DFT results

1. amorphous-phase InGaZnO4, Ga atom (bonded to 4 O; 2.48 Å from the defect) at an O vacancy holding two H (charge +2; as one H on metal and a hydroxyl; the missing O was bonded to 1 In, 1 Ga and 1 Zn; nearest metals Zn at 1.9 Å, Ga at 2.0 Å, In at 2.5 Å, Ga at 2.7 Å and Ga at 3.1 Å): r2SCAN (remark: not checked against measurements; a learned potential made the glass; without the cell's charged background, about 0.2 eV higher per unit of positive charge; with the core hole its sign may differ) initial-state gallium 1s core-electron binding energy minus its mean value in the film without defects 0.68 eV, initial-state chemical shift of the Ga 1s XPS binding energy from the same atom's defect-free value 0.59 eV